[PBEsol ΔSCF on r²SCAN+rVV10 geometries] clean W(110), surface W atom (bonded to 10 W, and to O of the adsorbate; 0.2 Å above the adsorbate-free surface's top heavy atom) beside reacted WOCl4 (split into ClOW (on W) and 3 × Cl (on W)), coverage 0.88 per nm² (remark: its lab check passed, but had no case like this; other products may be lower): core-level W 4f7/2 binding energy (from the Fermi level, calibrated to one measured line) = 31.69 eV, core-level W 4f7/2 binding-energy shift (relative to the substrate's own line) = 0.30 eV